Simulation summary

| Crystal | Case | Method | Remark | (+1/0) charge transition level above the Si VBM [eV] |
|---|---|---|---|---|
| near-interface O vacancy with incorporated H in the Si4O5N2/Si(001) stack | 0.6 Å into the Si from interface 2 | HISS | one site in one model; a nearby site is lower; a lower state of another sort isn't counted; the same calculation in HSE06 missed its lab check | 0.72 |